When the (101) surface of NbW (Cmmm) is calculated with DFT-r2SCAN, the surface formation energy is 3.19 J/m^2.

When the CoIr8 (100) surface (I4/mmm) is calculated with DFT-r2SCAN, the surface formation energy is 2.91 J/m^2.

When the ordered Ge0.5Si0.5O2 (010) surface (Cmmm) is calculated with DFT-r2SCAN, the surface formation energy is 1.38 J/m^2.

We ran DFT-r2SCAN on the HoGa6 (100) surface (P4/nbm) and found that its surface formation energy is 0.82 J/m^2.

We ran r²SCAN+rVV10 on the Ti4C3 (20-1) surface (C2/m) and found that its surface formation energy is 2.23 J/m^2.

We ran DFT-r2SCAN on the (221) surface of Zr6PtSn (Pm-3) and found that its surface formation energy is 1.74 J/m^2.

When the BaCu2SnS4 (10-14) surface (P3_121) is calculated with DFT-r2SCAN, the surface formation energy is 0.51 J/m^2.

We ran DFT-r2SCAN on the (311) surface of AgPd5Te8 (F-43m) and found that its surface formation energy is 0.41 J/m^2.